AgZn2Ga (space group P4/mmm), Zn-site Al, 1 in every 16 substituted by BEEF-vdW (remark: doubtful: the k-mesh, or the interpolation on it, may be too coarse) => density of states within about 0.4 eV of the Fermi energy 0.287 states/eV per atom
CaAuAl (space group P31m), neutral Au-on-Ca antisite, 27-atom cell by r²SCAN => density of states within about 0.4 eV of the Fermi energy 0.472 states/eV per atom
BaAl2S4 (space group Cccm) by vdW-DF2 => V/N 27.5 Å³ per atom
Y3Pd8Au (space group Cm), Pd-site Ag (site 4 of 4), 1 in every 24 substituted by HSE06 => density of states within about 0.4 eV of the Fermi energy 0.282 states/eV per atom
RuCrP2 (space group Pmc21), (110) surface, 8.1 Å film by GGA-PBEsol (remark: doubtful) => surface energy γ 1.75 J/m^2
Pb4S3Se (space group R-3m), neutral Pb vacancy (next to 6 S), 32-atom cell by GGA-PBEsol => calculated largest spacing between adjacent energy levels near the Fermi level 0.210 eV, calculated energy gap between occupied and unoccupied states 0.000 eV
Ba4NiO6 (space group R-3c), neutral O vacancy, cell size N_atoms = 44 by AK13 => calculated largest spacing between adjacent energy levels near the Fermi level 1.305 eV, calculated energy gap between occupied and unoccupied states 1.305 eV
Zr2TiN3 (space group P-62c) by MS0 => V/N 12.2 Å³ per atom
CsKPdH4 (space group I-4m2), neutral H vacancy, 56-atom supercell, referenced to the pure elements by HSE06 => defect formation enthalpy ΔHf 1.16 eV
Ca2MnO4 (010) (space group Pbam), film thickness 4.6 Å by r²SCAN => IP 4.27 eV
Mg2Mo3O8 (space group P63mc), Mg-site Zr (4-fold site), 1 in every 4 substituted by LAK (remark: doubtful: it includes the strain energy of another functional's geometry) => substitutional energy -0.03 eV
RhAl3 (space group P42/mnm), Al-site Ga (2-fold site), 1 in every 24 substituted by BEEF-vdW (remark: doubtful: it includes the strain energy of another functional's geometry) => substitutional energy 0.14 eV
NbRhPtCu (space group I-4m2), Pd substituting for Rh, 1 in 8 by GGA-PBEsol => substitutional energy 0.12 eV
GaAl2Sb3 (010) (space group Cc), film thickness 13.0 Å by HSE06 => surface energy γ 0.58 J/m^2
Sn3PtS5Se3 (space group Pm), S-site Te (site 1 of 5), 1 in every 10 substituted by HSE06+D3(BJ) (remark: doubtful: it includes the strain energy of another functional's geometry) => substitutional energy 0.96 eV
TiTa2W2Mo4 (100) (space group C2/m), film thickness 6.4 Å by GGA-PBEsol => surface energy γ 3.47 J/m^2
Zr4P3S (space group R-3m), neutral P-on-S antisite, 32-atom cell, from the pure elements by HSE06 (remark: doubtful: it includes the strain energy of another functional's geometry) => defect formation enthalpy ΔHf 0.07 eV
BaCdS2 (001) (space group Pnma), film thickness 6.9 Å by HSE06 => calculated band gap 3.18 eV
AuInTe2 (space group I-42m) by MACE-MPA-0+D3(BJ) (machine-learned potential) => B0 29 GPa
Fe2HfF8 (110) (space group I-42m), film thickness 3.5 Å by HSE06 => net magnetic moment μ 0.73 Bohr magnetons per atom
Ni12Sn3Sb (space group P4/mmm) by PBEsol+DMFT => largest long-lived d-shell local moment in the paramagnetic state 0.079 μ_B, maximum short-time (τ = 0) d-shell moment 0.989 μ_B
Y2ZnAl (space group Fm-3m), Zn-site Ag, 1 in every 8 substituted by vdW-DF3-opt1 => density of states within about 0.4 eV of the Fermi energy 0.693 states/eV per atom
HfGaAlTl (space group F222) by GGA-PBEsol => V/N 18.7 Å³ per atom
AgCu3Au4Sn4 (space group C2/m), (010) surface, 13.1 Å film by HISS (remark: doubtful: the k-mesh, or the interpolation on it, may be too coarse) => density of states within about 0.2 eV of the Fermi energy 0.365 states/eV per atom